First-principles data

| Formula | Symmetry | Functional | Unscreened Drude ħω_p [eV] | Lowest unscreened intraband plasma energy over electric-field directions [eV] | ħω of the lowest plasmon [eV] | −ε′/ε″ (633 nm) | Opaque-surface solar absorptance α_sol [%] | T_lum (film thickness 10 nm) [%] |
|---|---|---|---|---|---|---|---|---|
| NbCuAuZn | P4mm | r²SCAN | 6.44 | 4.64 | 13.01 | 0.28 | 35 | 31 |
| RhPt14Sb | Cmmm | r²SCAN | 6.62 | 5.58 | 22.39 | 0.98 | 22 | 20 |